Calculations on a surface Si atom (bonded to 4 O, and to O of the adsorbate; 3.1 Å below the adsorbate-free surface's top heavy atom) beside intact adsorbed BuPO3H2 on amorphous SiO₂ with 4.1 F atoms/nm² (coverage 0.69 per nm²) with r²SCAN+rVV10 (remark: one small patch, and a learned potential made the glass; the surface is metastable, as it has a lower form) yield a shortest Si–O bond of 1.67 Å, a distance from Si to its farthest bonded O neighbor of 1.79 Å and a Si–O bond length to the adsorbate of 1.74 Å.

Calculations on a Si atom (bonded to 4 O) of intact adsorbed Si(OEt)4 on amorphous Al₂O₃ surface with OH at an areal density of 7.2 nm⁻² (coverage 0.45 per nm²) with r²SCAN+rVV10 (remark: one small patch, and a learned potential made the glass; the surface is metastable, as it has a lower form) yield a shortest Si–O bond of 1.61 Å, a distance from Si to its farthest bonded O neighbor of 1.67 Å and a perpendicular height above the outermost heavy atom of the adsorbate-free substrate of 0.7 Å.